Simulation summary

RPBE//r²SCAN+rVV10 predicts that the etch step (*Ge)(*Si)Si(OH)2 + H2O(g) → (*Si)Si(OH)3 + *GeH (H2O breaking the Si-Ge back bond; once the site has reacted with 1 H2O) on (2×1)-reconstructed Si₀.₅Ge₀.₅(100) surface with each dimer atom terminated by one hydrogen atom (at the Si that starts bonded to O at 1.64, O at 1.65, Si at 2.36 and Ge at 2.40 Å, whose 2.40 Å bond breaks, 1.22 nm² cell) (remark: r2SCAN+rVV10 missed its lab check on barriers; one random arrangement of the alloy) has an Ea (from the adsorbed state) of 1.31 eV, a transition state energy ETS referenced to the free reactants of 1.11 eV and a reverse activation energy of 1.17 eV.

rev-vdW-DF2 predicts that the surface reaction cyclo[CCCH₂CHCHCHCH₂CH](ads) → cyclo[CCCH₂CHCHCCH₂CH](ads) + H(ads) on Rh(111) has a carbon-hydrogen distance in the activated complex (bond being broken) of 1.52 Å, a TS imaginary mode frequency with a frozen slab (absolute value) of 793 cm^-1, a net QTAIM charge on the adsorbate in the transition state of -0.50 e and a ZPE correction to Ea,fwd of -0.17 eV.

RPBE//rev-vdW-DF2 predicts that the elementary step C₂H₄* + O* → CH₂CH* + OH* on Mo(110) (remark: not checked against measurements) has a ΔE_rxn (species adsorbed separately) of 0.69 eV.

transition-state theory on ωB97M-V//r²SCAN+rVV10 gives the reaction O-H* + Si3H8 → O-SiH2(SiH3)* + SiH4 on amorphous SiO2 with 4.1 OH per nm² (1.45 nm² cell, gas at 10 Pa) (remark: r2SCAN+rVV10 missed its lab check on sticking probabilities; one patch of a glass that a learned potential made; the slab has a lower form; with estimated vibrations) a base-10 logarithm of the unimolecular rate constant from the adsorbed state in s⁻¹ at 250 °C of -6.6.

ωB97M-V//ωB97X-D3(BJ) predicts that gaseous FeF2 (name: iron difluoride) has a ΔE_relax (cation, neutral geometry → cation geometry) of -0.19 eV and an energy of the relaxed anion relative to the anion at the neutral geometry of -0.03 eV.

r²SCAN+rVV10//rev-vdW-DF2 gives the reaction 1/2 [ScBr3]2(g) + 3 [AlI3]2(g) + 6 H2(g) → Al3Sc(s) + 3 AlBrI2(g) + 12 HI(g) (remark: this method missed its lab check, putting depositions too far uphill) an E_elec(products) − E_elec(reactants) of 15.33 eV, a free energy of reaction, ΔGr, at 200 °C and a partial pressure of 1 bar for each gas of 10.76 eV, a free energy of reaction, ΔGr, at 300 °C and a partial pressure of 1 bar for each gas of 9.92 eV and a free energy of reaction, ΔGr, at 400 °C and a partial pressure of 1 bar for each gas of 9.09 eV.

DFT (r2SCAN) predicts that Cu replacing Hf (CuHf) in m-HfO₂ (total magnetic moment 1 μB for q = -2 and 0 μB for q = -3) (remark: the host also self-traps holes; from an extrapolated curve; such barriers missed their lab check, and real ones can be far lower) has a classical barrier to hole trapping by the defect in charge state -3, from configuration-coordinate curves of 1.80 eV.

HSE06 + Boltzmann transport with a constant relaxation time predicts that Pt3O4 in Pm-3n (r2SCAN structure) (remark: the same calculation in r2SCAN missed its lab check on Hall coefficients for a constant mean free path) has an initial slope dρ_H/dB of the ordinary Hall resistivity at 295 K (negative if electron-like) of 2.66 ×10⁻¹⁰ m³/C.

PBEsol on rescaled r²SCAN geometries gives a free-standing 1.38 nm thick (111) film of cubic Al in Fm3̄m, cubic (6 monolayers) a N(EF) of 0.446 states/(eV atom).

HSE06 (relaxed in HSE06) predicts that F on O's site in amorphous In-Ga-Zn oxide (In:Ga:Zn = 3:2:1) (at an O site originally bonded to In at 2.08 Å, In at 2.13 Å, In at 2.27 Å) (remark: a learned potential made the glass; not checked against measurements; one site in one model) has a (+/-) transition level below the conduction band of -0.41 eV.

RPBE//r²SCAN+rVV10 predicts that the reaction SiMe3(OMe) → SiMe3* + OMe* (SiMe3(OMe) = methoxytrimethylsilane) on bare Ru(0001) (1.01 nm² cell) (remark: r2SCAN+rVV10 missed its lab check on barriers; from a constrained structure, not a true saddle) has an activation barrier relative to the adsorbed state of 1.19 eV and a ΔETS (vs. separated reactants) of 1.84 eV.

transition-state theory on HSE06-D3(BJ)//r²SCAN+rVV10 predicts that H2 adsorbed on amorphous Al2O3 with 7.2 OH per nm², carrying the product of Mo(cht)(CO)3 → Mo(cht)(CO)2* + CO (1.11 nm² cell, gas at 10 Pa) (remark: not checked against measurements; one patch of a glass that a learned potential made; the slab has a lower form) has a log10 of the fractional coverage of physisorbed or chemisorbed intact molecules in equilibrium with the gas at 250 °C, not counting reactions of -7.5.

hybrid DFT (HSE06) gives a H–B defect pair (Hᵢ–B(Si)) in β-Si₃N₄ in P6₃/m, hexagonal (charge -1, spin 1/2, about C1 symmetry, nucleus: Si with 4 N at 1.73 to 1.76 Å, 2.63 Å from the atom with the most spin) (remark: this charge is never the stable one; the isotropic part lacks core polarization) a ²⁹Si isotropic hyperfine coupling constant of -2.63 MHz and an anisotropic part b of the silicon-29 hyperfine interaction (where A∥ = a + 2b) of -0.41 MHz.

PBE0-D3(BJ) predicts that gaseous WH6 has a dipole moment of 1.74 D, an E_HOMO of -8.52 eV, a computed E_gap (HOMO-LUMO) of 6.14 eV, a zero point energy of 120.7 kJ/mol, a standard-state entropy at 298 K of 251 J/(mol K) and a harmonic frequency of the mode with the highest IR intensity of 1996 cm^-1.

DFT (r2SCAN) gives vacancy-mediated O diffusion on the C sublattice in 4H-SiC in P6₃mc, hexagonal (path: the lowest for long-range travel within one plane, charge 0) (remark: a rival form or path lies close; not checked against measurements) a migration volume ΔVm = ∂Em/∂P of 2.2 Å^3, a slope of migration energy vs. tensile biaxial strain in the (001) plane of -121 meV/%, a lower limit over orientations of the slope of hopping barrier versus tensile strain, uniaxial loading along [100] of -159 meV/% and a highest change in migration barrier per unit tensile strain over all orientations, uniaxial stress along [100] of 16 meV/%.

r²SCAN+rVV10 predicts that t-ZrO₂:Cd (P42/nmc) with 9.38% Cd on the cation sublattice and 4.69% charge-compensating V_O on the O sublattice (σ = 0, single SQS configuration, Zr₂₉Cd₃O₆₁) (remark: the tetragonal cell is distorted, and is tetragonal only on average) has a CN_eff(Cd) of 6.3, a mean bond distance of Cd to its bonded neighbours of 2.313 Å, a CN_eff(Zr) of 6.8, a mean bond distance of Zr to its bonded neighbours of 2.152 Å, a CN_eff(O) of 3.5 and a mean bond distance of O to its bonded neighbours of 2.162 Å.

DFT (r2SCAN) predicts that a Mn interstitial defect (Mnᵢ) in 2H-AlN (at the energy minimum of the migration path) (remark: the supercell may bias an open shell's anisotropy; not checked against measurements) has a lowest eigenvalue of the elastic dipole tensor in charge state +2, with the Fermi level at the VBM (positive for lattice expansion) of 10.2 eV, an intermediate principal value of the elastic dipole tensor (positive = expansive) for charge state +2, Fermi level at the VBM of 12.2 eV and a maximum principal elastic dipole, charge +2, EF − E_VBM = 0 (positive for expansion) of 30.3 eV.

rev-vdW-DF2 predicts that CoF on Co/Si-terminated CoSi(100) has a shortest adsorbate-to-substrate Co–Si bond distance of 2.17 Å, a nearest-neighbor distance from adsorbate Co to surface Co of 2.48 Å, a shortest adsorbate-to-substrate F–Co bond distance of 2.00 Å and a Co–F bond distance in the adsorbate of 1.89 Å.

r²SCAN+rVV10//rev-vdW-DF2 gives the reaction 2 TaCl5(g) + 6 [Al(CH3)2Cl]2(g) → Ta2Al(s) + 11 Al(CH3)Cl2(g) + 13 CH3(g) (remark: this method missed its lab check, putting depositions too far uphill) an E_elec(products) − E_elec(reactants) of 26.83 eV, a free energy of reaction, ΔGr, at 200 °C and a partial pressure of 1 bar for each gas of 13.39 eV, a free energy of reaction, ΔGr, at 300 °C and a partial pressure of 1 bar for each gas of 10.94 eV and a free energy of reaction, ΔGr, at 400 °C and a partial pressure of 1 bar for each gas of 8.51 eV.

DFT (LDA) predicts that Mg-doped wurtzite ZnO with Mg on 33.3% of cation sites ((0001) film, 0% biaxial strain, Zn₃₂Mg₁₆O₄₈ SQS cell, homogeneous polarization switching via the h-BN-like structure) (remark: the same calculation in r2SCAN+rVV10 missed its lab check; real films switch at far lower fields) has an intrinsic coercive field from max. dE/dP along the path, forward switching of 24.8 MV/cm and an Ec,int from the path's maximum slope, backward direction of 24.8 MV/cm.

transition-state theory on rev-vdW-DF2//r²SCAN+rVV10 predicts that the reaction Hf(OtBu)4 → C16H35HfO4* + H* (by C-H scission; Hf(OtBu)4 = tetrakis(tert-butoxo)hafnium) at a full inhibitor layer of (dimethylamino)trimethylsilane (bound by SiMe3(NMe2) → SiC5H14N* + ½ H2; 2.0 per nm²) on clean W(110) surface (1.48 nm² periodic slab, gas held at 10 Pa) (remark: not checked against measurements; assumes that the H is carried off; with estimated vibrations) has a log10 of the net rate per site in s⁻¹ at 150 °C, ignoring competing reactions of -19.9, a log10 of the net rate per site in s⁻¹ at 250 °C, ignoring competing reactions of -17.5 and a log10 of the net rate per site in s⁻¹ at 350 °C, ignoring competing reactions of -15.8.

LAK on r²SCAN geometries predicts that an In atom (bonded to 5 O and 1 H; to 6 O without the defect; 1.83 Å from the defect) at an O vacancy holding one H (charge -1; as H on metal; the missing O was bonded to 1 In, 1 Ga and 2 Zn; nearest metals Zn at 1.9 Å, Ga at 1.9 Å, In at 2.2 Å, Zn at 2.3 Å and Zn at 3.4 Å) in amorphous In-Ga-Zn oxide (In:Ga:Zn = 5:1:6) (remark: such values missed their lab check, which had only other elements; a learned potential made the glass; it may ionize in a larger cell; metals trap two of the electrons, and in HSE06 such forms are almost never as stable as charge +1; the sign means little, as η is near 1) has a C_Q(¹¹⁵In) of -138 MHz.

r²SCAN+rVV10 predicts that polar orthorhombic (Pca21) ZrO2 with Si on 6.25% of the cation sites (clamped to the polar phase's (001) plane at 0% biaxial strain, in its own lowest orientation, one quasi-random Zr30Si2O64 cell) (remark: not checked against measurements) has an energy difference ΔE w.r.t. the monoclinic (m) film of 9.4 meV per formula unit.

PBEsol ΔSCF on r²SCAN+rVV10 geometries predicts that a surface Co atom (bonded to 9 Co, and to 2 C of the adsorbate; 0.2 Å above the adsorbate-free surface's top heavy atom) beside intact adsorbed acetylacetone (enol) on clean Co(0001) surface (at a coverage of 1.19/nm²) (remark: its lab check passed, but had no case like this; about the mean of a spin-split line) has a Co 2p3/2 core-level shift with respect to the substrate line of -0.08 eV.

r²SCAN+rVV10 gives one NH3 molecule in hydrogenated amorphous silicon carbide (SiC:H) with 42% H (modelled as Si40C44H60) (at one cell's bottleneck, in a ring of 9 Si and 9 C atoms, centred 1.17 Å from the nearest atom of the undisturbed glass, closest contact H to H 1.51 Å, at the transition state) (remark: the glass is a bond-switching model; a lower path may be missing) a 7th largest harmonic wavenumber of the guest species with the host immobilized of 570 cm^-1, a 8th largest harmonic wavenumber of the guest species with the host immobilized of 530 cm^-1, a 9th largest harmonic wavenumber of the guest species with the host immobilized of 340 cm^-1, a 10th largest harmonic wavenumber of the guest species with the host immobilized of 300 cm^-1 and a 11th largest harmonic wavenumber of the guest species with the host immobilized of 270 cm^-1.

r²SCAN+rVV10//rev-vdW-DF2 gives the reaction SiI* + H* → HI* + Si* on Si-terminated hexagonal MoSi2(10-11) (remark: the same calculation in rev-vdW-DF2 missed its lab check; no saddle was found on the path) an activation energy along the proposed path, from separately adsorbed reactants of 1.92 eV.

HSE06 on r²SCAN geometries predicts that an H atom (neighbours Ga at 1.67 Å (which has 3 O), Zn at 1.69 Å (3 O); nearest O at 2.48 and 2.51 Å; H at 2.27 Å) at an O vacancy holding two H (charge 0; as two H on metals; the missing O was bonded to 3 In and 1 Ga; nearest metals Ga at 1.7 Å, In at 2.1 Å, In at 2.3 Å, In at 2.6 Å and Zn at 3.4 Å) in amorphous InGaZnO4 (remark: such values missed their lab check, which had only other elements; a learned potential made the glass) has a ²H C_Q of 0.099 MHz and an EFG asymmetry parameter η of 0.03.

r²SCAN-D4//ωB97X-D3(BJ) predicts that the gas-phase dissociation SiHMe(OEt) → SiHMe + OEt (remark: not checked against measurements; a structure keeps a stray imaginary mode) has a 0 K bond dissociation energy of 3.85 eV.

HSE06 on r²SCAN+rVV10 geometries predicts that antipolar orthorhombic HfO₂ (space group Pbca) with substitutional tin at 6.25% of cation sites and charge-uncompensated vacancies at 3.12% of O sites (σ = 0, single SQS configuration, Hf₃₀Sn₂O₆₂) (remark: not checked against measurements) has a computed energy gap (counting any defect levels) of 3.76 eV.

ωB97M-V//ωB97X-D3(BJ) gives gaseous HfCl(NH2) (name: amidochlorohafnium) (remark: not checked against measurements) a VDE of the anion of 0.79 eV.

LAK on r²SCAN geometries gives an H atom (neighbours Zn at 1.61 Å (which has 3 O), Zn at 1.75 Å (4 O); nearest O at 2.53 and 2.53 Å) at an O vacancy holding one H (charge 0; as H on metal; the missing O was bonded to 1 Ga and 2 Zn; nearest metals Zn at 1.4 Å, Zn at 2.0 Å, Ga at 2.6 Å, Ga at 3.2 Å and Zn at 3.5 Å) in amorphous oxide of Ga and Zn in the atomic ratio 1:2 (remark: not checked against measurements; a learned potential made the glass; this form is never the stable one in HSE06) a ¹H isotropic hyperfine coupling constant of 9.6 MHz, a principal value of A(¹H) with the smallest magnitude of 8.3 MHz, a middle eigenvalue of the ¹H hyperfine matrix (ordered by magnitude) of 8.8 MHz and a principal hyperfine parameter Aii of ¹H (largest in magnitude) of 11.6 MHz.

ωB97M-V/SMD//B3LYP-D4 gives H₂PO₄⁻-assisted hydrolysis of the Si–N bond in Si(NH₂)₃-NHSiH₃ (a silicon nitride cluster model) in aqueous solution (3 extra explicit H2O, [etchant] = 1 M, associative alternative to the lowest pathway found) (remark: this method missed its lab check; ωB97M-V's Si-N barriers are far below those from measured etch rates) a Δ‡G at 25 °C (greatest increase from the reactants or any preceding local minimum) of 47.1 kJ/mol.